| crystal | space group | system | method | remark | substitution energy E_sub [eV] |
|---|---|---|---|---|---|
| Hf₂Si (dihafnium silicide) | I4/mcm | Au_Si defect, 1-in-8 replacement | DFT (LDA) | doubtful: it includes the strain energy of another functional's geometry | 1.79 |
| V₂Ta₄C₃ | P3m1 | Mn_Ta defect (site 3 of 4), 1-in-16 replacement | DFT-PBEsol | - | 1.31 |
| Ruddlesden-Popper strontium orthotitanate | - | P_O defect (next to 2 Ti), 1-in-20 replacement | DFT-HSE06 | - | 8.34 |
| NiAlGe | F-43m | Co substituting for Ni, 1 in 8 | DFT-r2SCAN | - | 0.63 |
| TlHCl2 | P21/m | Pb substituting for Tl, 1 in 8 | DFT (LDA) | doubtful: it includes the strain energy of another functional's geometry | 1.05 |
| AlIn₂N₂As | Imm2 | Hg_In defect, 1-in-10 replacement | MS-PBEl | doubtful: it includes the strain energy of another functional's geometry | 1.85 |
| Ti2TaSi6 | C222 | Hf substituting for Ta, 1 in 4 | DFT-r2SCAN | - | 0.37 |
| WAl12 | Im-3 | Rh substituting for W, 1 in 4 | DFT-HSE06 | doubtful | -2.09 |
| AlInPSb | Pmc2₁ | Sn_Sb defect, 1-in-8 replacement | DFT-HSE06 | doubtful | 1.11 |
| In3GaNAs3 | P1 | Pb substituting for Ga, 1 in 4 | DFT-PBEsol | - | 1.25 |
| ScSi₂NbO₈ | I-4 | Bi_Si defect (site 2 of 2), 1-in-4 replacement | MACE-MPA-0+D3(BJ) (machine-learned potential) | - | 5.65 |
| AlB2-type plutonium diboride | P6/mmm | N_B defect, 1-in-24 replacement | SevenNet-l3i5 (machine-learned potential) | not the ground state | -0.26 |
| AgIn3P2Te2 | P-4m2 | Si substituting for P, 1 in 8 | SevenNet-0+D3(BJ) (machine-learned potential) | - | 0.93 |
| Al₈Mo₃ | C2/m | Au_Mo defect (11-fold site), 1-in-9 replacement | DFT-r2SCAN | - | 1.22 |
| Sn₂La₅O₁₂ | C2/m | As_Sn defect, 1-in-4 replacement | DFT-HSE06 | doubtful: it includes the strain energy of another functional's geometry | -1.80 |
| Ge2SeTe | R3m | Bi substituting for Te, 1 in 7 | DFT (LDA) | doubtful: it relaxed to a cell whose proportions differ from the given one's by over 8% | 1.07 |
| LaFeSn3 | I4mm | Co substituting for Fe, 1 in 5 | PET-OMat-S (machine-learned potential) | - | -0.50 |
| Y4SbAsSe2 | P2/m | Ga substituting for As, 1 in 4 | DFT-r2SCAN | doubtful | 2.10 |
| PtK₃H₅ | P4/mbm | Fe_Pt defect, 1-in-4 replacement | DFT-PBEsol | doubtful: the cell isn't fully relaxed | 3.14 |
| Pd9Au2Zn | P4/mmm | Co substituting for Pd (site 1 of 4), 1 in 18 | DFT-PBEsol | - | 0.52 |
| rock-salt tin selenide | - | Li_Sn defect, 1-in-16 replacement | DFT-HSE06 | doubtful: it includes the strain energy of another functional's geometry | -1.39 |
| B₆C | R-3m | Ga_C defect, 1-in-8 replacement | DFT (LDA) | doubtful: it includes the strain energy of another functional's geometry | 0.29 |
| Sn₃Ge₃Si₂ | Pm | Sb_Sn defect (next to 1 Ge, 1 Si and 2 Sn), 1-in-12 replacement | DFT-HSE06 | doubtful: it includes the strain energy of another functional's geometry | 0.19 |
| InIrMg₂O₆ | R3 | Ni_Ir defect, 1-in-4 replacement | optB88-vdW | not the ground state; doubtful: it includes the strain energy of another functional's geometry | 0.62 |